α-PbO2 phase of TiO2 with 7 tin in place of titanium per 8 formula units, one quasi-random cell, stress-free, space group C2
functional: HSE06 on r²SCAN+rVV10 geometries
remark: not checked against measurements; the α-PbO2-type cell's phonons weren't tested
calculated E_g: 3.7 eV